Simulation summary

CaLaMn<sub>2</sub>Ge<sub>2</sub> in P4mm; DFT-PBE; density: 5.54 g/cm³; energy above competing phases: 73 meV/atom; cohesive energy: 4.00 eV/atom; states at Fermi level: 0.75 per eV per atom
CsMn<sub>4</sub>As<sub>3</sub> in P4/mmm; DFT-r2SCAN; density: 5.04 g/cm³; energy above competing phases: -68 meV/atom; cohesive energy: 3.36 eV/atom
1T-Gd<sub>2</sub>CBr<sub>2</sub>; r2SCAN+rVV10; density: 6.62 g/cm³; cohesive energy: 5.31 eV/atom
Tl<sub>2</sub>Cu<sub>3</sub>FeSe<sub>4</sub> in Cmme; DFT-r2SCAN; density: 7.42 g/cm³; energy above competing phases: -5 meV/atom; cohesive energy: 3.42 eV/atom; states at Fermi level: 0.37 per eV per atom; vs observed: Tl2Cu3FeSe4 (bukovite, I4/mmm): density = 7.4 g/cm³ (calculated from X-ray cell)
ordered Sr<sub>0.5</sub>Ca<sub>0.5</sub>N in C2/m; DFT-r2SCAN; density: 3.25 g/cm³; energy above competing phases: -7 meV/atom; cohesive energy: 4.15 eV/atom
Tl2HgI4 in P21; r2SCAN+rVV10; density: 6.62 g/cm³; energy above competing phases: 18 meV/atom; cohesive energy: 2.17 eV/atom
orthorhombic silver indium sulfide; r2SCAN+rVV10; density: 4.91 g/cm³; energy above competing phases: -9 meV/atom; cohesive energy: 3.54 eV/atom; vs observed: AgInS2 (chalcopyrite, I-42d): density = 5 g/cm³ (X-ray)
NbRhB in Pnma; DFT-r2SCAN; density: 9.30 g/cm³; energy above competing phases: 107 meV/atom; cohesive energy: 6.63 eV/atom; states at Fermi level: 0.63 per eV per atom
LiSr2AuP2 in Pmma; r2SCAN+rVV10; density: 5.47 g/cm³; energy above competing phases: 18 meV/atom; cohesive energy: 3.82 eV/atom
Mn3FeBeB3 in Pm; DFT-r2SCAN; density: 6.35 g/cm³; cohesive energy: 4.92 eV/atom; states at Fermi level: 0.203 per eV per atom
CsBa<sub>2</sub>I<sub>5</sub> in Cmcm; DFT-PBE; density: 3.27 g/cm³; energy above competing phases: 31 meV/atom; cohesive energy: 3.11 eV/atom; vs observed: CsBa2I5 (P21/c): density = 4.8 g/cm³
Tl<sub>2</sub>Fe<sub>3</sub>Mo<sub>2</sub>O<sub>11</sub> in C2; DFT-r2SCAN; density: 4.84 g/cm³; cohesive energy: 5.06 eV/atom; states at Fermi level: 0.113 per eV per atom
YPd<sub>2</sub>Tl in Fm-3m; DFT-r2SCAN; density: 10.70 g/cm³; energy above competing phases: 26 meV/atom; cohesive energy: 4.29 eV/atom; states at Fermi level: 0.47 per eV per atom
ordered TlBr<sub>0.5</sub>Cl<sub>0.5</sub> in Amm2; r2SCAN+rVV10; density: 6.99 g/cm³; energy above competing phases: 20 meV/atom; cohesive energy: 2.94 eV/atom
LiMn<sub>3</sub>O<sub>6</sub> in C2/m; r2SCAN+U; density: 4.15 g/cm³; energy above competing phases: 48 meV/atom
BrF in P21; r2SCAN+rVV10; density: 4.08 g/cm³; cohesive energy: 1.73 eV/atom
ZnVF<sub>4</sub> in I4<sub>1</sub>md; DFT-r2SCAN; density: 4.45 g/cm³; energy above competing phases: 23 meV/atom; cohesive energy: 4.42 eV/atom
CdI2-type titanium ditelluride; r2SCAN+rVV10; density: 6.14 g/cm³; energy above competing phases: -34 meV/atom; cohesive energy: 4.14 eV/atom; states at Fermi level: 0.42 per eV per atom; vs observed: density = 6.24 g/cm³, cohesive energy = 3.84 eV per atom (heats of formation)
delafossite cuprous ferrite in R-3m; DFT-r2SCAN; density: 5.55 g/cm³; cohesive energy: 4.78 eV/atom; vs observed: density = 5.41 g/cm³ (delafossite, natural mineral)
Ca<sub>2</sub>Mn<sub>3</sub>Sb<sub>2</sub>O<sub>12</sub> in R3; DFT-r2SCAN; density: 4.95 g/cm³; cohesive energy: 4.97 eV/atom
EuMgTcH6 in F-43m; DFT-r2SCAN; density: 5.29 g/cm³; energy above competing phases: 50 meV/atom; cohesive energy: 3.07 eV/atom; states at Fermi level: 0.58 per eV per atom
Ni2Bi2Sb in P63/mmc; DFT-r2SCAN; density: 10.06 g/cm³; energy above competing phases: 8 meV/atom; cohesive energy: 3.38 eV/atom; states at Fermi level: 0.36 per eV per atom
RhTeCl in P2/m; r2SCAN+rVV10; density: 6.23 g/cm³; cohesive energy: 3.65 eV/atom; states at Fermi level: 0.515 per eV per atom
PrPdSb<sub>2</sub> in P4/nmm; r2SCAN+rVV10; density: 8.16 g/cm³; energy above competing phases: 2 meV/atom; states at Fermi level: 0.62 per eV per atom